Within DFT (PBEsol), CoLuO3 perovskite (space group Pnma) is found to have a total magnetic moment per atom of 0.00 μB/atom.
Within r2SCAN meta-GGA, Cr3ReO8 (space group P2/m) is found to have a total magnetic moment per atom of 0.75 μB/atom.
Within DFT (PBE), CsI3 (space group Cmcm) is found to have a total magnetic moment per atom of 0.00 μB/atom.
Cl2CrCsF (space group Cc) was studied in r2SCAN+U+rVV10, where its total magnetic moment per atom equals 0.00 μB/atom.
CeN2Sr (space group I4_1/amd) was studied in r2SCAN meta-GGA, where its total magnetic moment per atom equals 0.00 μB/atom.
PdSeTa2 (space group C2/m) was studied in r2SCAN meta-GGA, where its total magnetic moment per atom equals 0.00 μB/atom.
Within r2SCAN meta-GGA, CInLu3 (space group Pm-3m) is found to have a total magnetic moment per atom of 0.00 μB/atom.
As3KMn2Zn2 (space group P4mm) was studied in r2SCAN meta-GGA, where its total magnetic moment per atom equals 0.00 μB/atom.
Within r2SCAN meta-GGA, GeIn6Sm (space group Pmma) (remark: 4f moments left out) is found to have a total magnetic moment per atom of 0.00 μB/atom.
FeLi2NiO4 (space group P-1) was studied in r2SCAN meta-GGA, where its total magnetic moment per atom equals 0.00 μB/atom.
Within r2SCAN meta-GGA, Co3Cu3O8 (space group C222_1) is found to have a total magnetic moment per atom of 0.00 μB/atom.
Cu2LiS4Sn (space group I-42m) was studied in r2SCAN meta-GGA, where its total magnetic moment per atom equals 0.00 μB/atom.
Within DFT (PBE), BaSbS2I (space group C2/c) is found to have a total magnetic moment per atom of 0.00 μB/atom.
CuTe4TlZn2 (space group I-42m) was studied in r2SCAN+rVV10, where its total magnetic moment per atom equals 0.00 μB/atom.
Na5Te3 (space group Fmmm) was studied in r2SCAN+rVV10, where its total magnetic moment per atom equals 0.00 μB/atom.
Within r2SCAN+U, CrF6Ra2 (space group I4/mmm) (remark: the magnetic order is undecided) is found to have a total magnetic moment per atom of 0.44 μB/atom.
Within r2SCAN meta-GGA, As2HfMn6Sn4 (space group P6/mmm) is found to have a total magnetic moment per atom of 0.00 μB/atom.
Within DFT (PBE), Eu3N4O3Ta2 (space group I4/mmm) is found to have a total magnetic moment per atom of 1.58 μB/atom.
cubic antiperovskite CuNNi3 was studied in DFT (PBE), where its total magnetic moment per atom equals 0.15 μB/atom.
Ba2CuO6Re (space group Fm-3m) was studied in r2SCAN meta-GGA, where its total magnetic moment per atom equals 0.00 μB/atom.
NiBeB2 (space group Amm2) was studied in DFT (PBE), where its total magnetic moment per atom equals 0.00 μB/atom.
Within r2SCAN+rVV10, BrCl2Cs (space group R-3m) is found to have a total magnetic moment per atom of 0.00 μB/atom.
Within r2SCAN+U, Co2Cs2O5 (space group I2_13) is found to have a total magnetic moment per atom of 0.00 μB/atom.
Within r2SCAN+rVV10, GdNO3W (space group Cc) is found to have a total magnetic moment per atom of 0.00 μB/atom.
O8Si3Ti (space group P3_221) was studied in HSE06 hybrid DFT, where its total magnetic moment per atom equals 0.00 μB/atom.
AlGeO4Tl (space group P31c) was studied in HSE06 hybrid DFT, where its total magnetic moment per atom equals 0.00 μB/atom.
NaGaSi2O6 (space group C2/c) was studied in DFT (PBE), where its total magnetic moment per atom equals 0.00 μB/atom.
Within DFT (PBE), NaIO2F2 (space group Cmcm) is found to have a total magnetic moment per atom of 0.00 μB/atom.
BW3 (space group Pnma) was studied in DFT (PBE), where its total magnetic moment per atom equals 0.00 μB/atom.
BeH4Sr (space group I4_1/amd) was studied in r2SCAN meta-GGA, where its total magnetic moment per atom equals 0.00 μB/atom.
Within r2SCAN meta-GGA, Lu4Y2Os9Al3 (space group R-3m) is found to have a total magnetic moment per atom of 0.22 μB/atom.
Within r2SCAN+rVV10, Ca3NaS5Sc (space group Cm) is found to have a total magnetic moment per atom of 0.00 μB/atom.